| formula | space group | case | method | remark | result |
|---|---|---|---|---|---|
| Al5 Co5 Ni2 | C2, no. 5 | neutral missing Co atom (v_Co) (next to 2 Al, 8 Co and 2 Ni), 36-atom supercell | hybrid DFT (HSE06) | doubtful: the cells may be in different spin or electronic states, so their differences needn't come from the stated change | near-Fermi-level density of states (DOS, window half-width ≈ 0.4 eV) 0.237 states/eV per atom; spin polarization near EF -25.32 %; total magnetization of the cell 25.33 μB; maximum spin magnetic moment on a single atom 1.983 μB |
| ThOsSi3 | I4mm | neutral Si vacancy (5-fold site), 25-atom cell | DFT (r2SCAN) | - | near-Fermi-level density of states (DOS, window half-width ≈ 0.4 eV) 0.310 states/eV per atom |
| Co5Pd4Ni | P3m1 | Pt substituting for Co (site 3 of 5), 20% Pt | LDA (VWN) | - | near-Fermi-level density of states (DOS, window half-width ≈ 0.4 eV) 1.153 states/eV per atom; spin polarization near EF -58.36 %; total magnetization of the cell 9.593 μB; maximum spin magnetic moment on a single atom 1.974 μB |
| In6 Zr1 | Fm-3m, no. 225 | - | hybrid DFT (HSE06) | - | near-Fermi-level density of states (DOS, window half-width ≈ 0.4 eV) 0.477 states/eV per atom |